crystal, system, functional, remark, closest Cl-Mo separation at the solute atom [Å], closest Cl-Ru separation at the solute atom [Å], q_Bader of the Cl solute [e], Voronoi cell volume of the Cl solute [Å³]
Cl solute at the CSL-matched Mo(110)‖Ru(0001) interface, "most stable site, solute coverage 1 per 1.05 nm², surface-cell ratio 15:16, rotation angle 24.7°, Ru strain 3% and 0.9%", r²SCAN, "an idealized interface, with no sites tried inside the Ru", 2.49, 2.50, -0.76, 15.8